Computed values

LAK on r²SCAN geometries run on glassy InGaZnO4, Zn atom (bonded to 5 O; 3.65 Å from the defect) at interstitial H (charge +1; as a hydroxyl; nearest metals Ga at 2.4 Å, In at 2.6 Å, Ga at 2.8 Å, Ga at 2.9 Å and Zn at 3.0 Å) (remark: such values missed their lab check; a learned potential made the glass; includes a lasting rearrangement of the glass) finished: quadrupole coupling C_Q of ⁶⁷Zn = -20.4 MHz